First-principles data

| Crystal | Symmetry | Theory | Result |
|---|---|---|---|
| half-Heusler ErPtBi | - | DFT-r2SCAN | mean Bader charge on erbium atoms 1.68 e; mean Bader charge on platinum atoms -1.52 e; mean Bader charge on bismuth atoms -0.16 e |
| CsAuI6 | P-1 | r2SCAN+rVV10 | mean Bader charge on cesium atoms 0.83 e; mean Bader charge on gold atoms 0.12 e; mean Bader charge on iodine atoms -0.16 e |
| Ba2Au3Ga4Bi | P-4m2 | DFT-r2SCAN | mean Bader charge on barium atoms 1.29 e; mean Bader charge on gold atoms -1.07 e; mean Bader charge on gallium atoms 0.21 e; mean Bader charge on bismuth atoms -0.23 e |
| V10Si6B | P-31m | DFT-r2SCAN | mean Bader charge on vanadium atoms 0.90 e; mean Bader charge on silicon atoms -1.26 e; mean Bader charge on boron atoms -1.47 e |
| La3Y2Bi3 | P6_3/mcm | r2SCAN+rVV10 | mean Bader charge on lanthanum atoms 1.07 e; mean Bader charge on yttrium atoms 1.23 e; mean Bader charge on bismuth atoms -1.81 e |
| TcPt3 | I4/mmm | DFT-r2SCAN | mean Bader charge on technetium atoms 0.85 e; mean Bader charge on platinum atoms -0.28 e |
| YRh4ZnGa2 | P4/mmm | DFT-r2SCAN | mean Bader charge on yttrium atoms 1.61 e; mean Bader charge on rhodium atoms -0.72 e; mean Bader charge on zinc atoms 0.47 e; mean Bader charge on gallium atoms 0.40 e |
| Sc6CrO12 | R-3 | DFT-r2SCAN | mean Bader charge on scandium atoms 2.11 e; mean Bader charge on chromium atoms 2.33 e; mean Bader charge on oxygen atoms -1.25 e |
| Ca2Mg2Cu | Ibam | DFT-r2SCAN | mean Bader charge on calcium atoms 1.18 e; mean Bader charge on magnesium atoms -0.11 e; mean Bader charge on copper atoms -2.14 e |
| CsLiBeCl4 | P21/m | r2SCAN+rVV10 | mean Bader charge on cesium atoms 0.88 e; mean Bader charge on lithium atoms 0.91 e; mean Bader charge on beryllium atoms 1.72 e; mean Bader charge on chlorine atoms -0.88 e |
| Ba6Se3I2 | C2/m | r2SCAN+rVV10 | mean Bader charge on barium atoms 1.20 e; mean Bader charge on selenium atoms -1.55 e; mean Bader charge on iodine atoms -0.97 e |
| Bi5Al3Br12 | R-3c | r2SCAN+rVV10 | mean Bader charge on bismuth atoms 0.44 e; mean Bader charge on aluminum atoms 2.36 e; mean Bader charge on bromine atoms -0.77 e |
| RbAgIBr6 | Imm2 | r2SCAN+rVV10 | mean Bader charge on rubidium atoms 0.84 e; mean Bader charge on silver atoms 0.62 e; mean Bader charge on iodine atoms 0.79 e; mean Bader charge on bromine atoms -0.37 e |
| ZnCN3H6I3 | P1 | r2SCAN+rVV10 | mean Bader charge on zinc atoms 0.81 e; mean Bader charge on carbon atoms 1.88 e; mean Bader charge on nitrogen atoms -1.31 e; mean Bader charge on hydrogen atoms 0.47 e; mean Bader charge on iodine atoms -0.53 e |
| ScZrInAl | P4mm | DFT-r2SCAN | mean Bader charge on scandium atoms 1.23 e; mean Bader charge on zirconium atoms 0.81 e; mean Bader charge on indium atoms -0.96 e; mean Bader charge on aluminum atoms -1.08 e |
| Ba2Pd4Ge3As | P-4m2 | DFT-r2SCAN | mean Bader charge on barium atoms 1.29 e; mean Bader charge on palladium atoms -0.55 e; mean Bader charge on germanium atoms 0.00 e; mean Bader charge on arsenic atoms -0.38 e |